{"compound": "AgSO₃F (silver fluorosulfonate)", "space_group": "C2/m", "method": "PBE+D3(BJ)", "a [Å]": 9.367, "b [Å]": 8.006, "unit cell dimension c [Å]": 4.748, "density ρ [g cm⁻³]": 3.902, "mean distance to the closest neighbouring atom [Å]": 1.625, "β (conventional cell) [degrees]": 98.42}
{"compound": "Co3NiAl4", "space_group": "Im-3m", "method": "PBE", "a [Å]": 5.731}
{"compound": "WMoSe₄", "system": "sheet", "method": "PBEsol", "a [Å]": 3.270, "b [Å]": 5.664, "mean distance to the closest neighbouring atom [Å]": 2.518, "thickness between the outermost atoms [Å]": 3.335, "average distance from Mo to its 6 nearest neighbors [Å]": 2.518}
{"compound": "PtSSe", "system": "substitutional P impurity at the S site in a sheet, 1 out of 12", "method": "PBEsol", "a [Å]": 3.622, "thickness between the outermost atoms [Å]": 2.571, "⟨d⟩ from the doped site to its 3 NNs [Å]": 2.342, "change in the in-plane area per atom [%]": 0.450}